The reaction O-H* + SiMe3(NHSiMe3) → O-SiMe3* + SiMe3(NH2) (SiMe3(NHSiMe3) = hexamethyldisilazane) on amorphous SiO2 with 4.1 OH per nm² (1.45 nm² cell) was studied in ωB97M-V//r2SCAN+rVV10 (remark: not checked against measurements; one patch of a glass that a learned potential made; the reference surface relaxed to a lower form; the slab has a lower form), where its ΔE_rxn (separated reactants → adsorbed products) equals -1.49 eV, its reaction energy including product desorption, relative to the separated reactants equals -0.78 eV and its E_des of the gaseous product equals 0.72 eV.

A vacancy of Zn next to interstitial H in wurtzite ZnO (space group P63mc) (in its lowest form at each charge) was studied in HSE06 hybrid DFT (remark: not checked against measurements), where its lowest diagonal component of the elastic dipole tensor in its principal axes, for charge state +1 and a Fermi level at the valence band edge (positive if it swells the crystal) equals 3.7 eV, its middle eigenvalue of the elastic dipole tensor, charge state +1, E_F at the valence band maximum (positive for lattice expansion) equals 6.5 eV and its highest principal component of the elastic dipole tensor, P_max (charge state +1, Fermi level at the valence band maximum, positive for expansion of the host) equals 7.0 eV.

Within r2SCAN + Landauer transport, an asymmetric 35.4° Σ27 (1 -4 1)/(-11 -4 5) CSL boundary containing Al in place of Ru in CsCl-type RuAl (lowest-energy configuration found, 1.77 antisites/nm²) (remark: this method missed its lab check on pure metals' clean boundaries; includes any change in the boundary's own structure) is found to have a segregation-induced change in GB specific resistance of -0.062 fΩ m².

Within HSE06 hybrid DFT, N on O's site next to Si on Ga's site in InGaZnO4 (space group P2/m) (Ga and Zn ordered in rows, charge +1, spin 1/2, on the O site with 2 Ga and 2 Zn at a mean 2.03 Å, about C1 symmetry, nucleus: O with 1 Si at 1.69 Å and 3 In at 2.27 to 2.32 Å, 2.6 Å from the atom with the most spin) is found to have a ¹⁷O HFC principal value A_ii (lowest in magnitude) of -2.68 MHz, an intermediate-magnitude principal value of the ¹⁷O hyperfine tensor of -2.75 MHz, a principal component of A(¹⁷O) with the largest absolute value of -24.2 MHz and a core contribution to the ¹⁷O Fermi contact term of 5.78 MHz.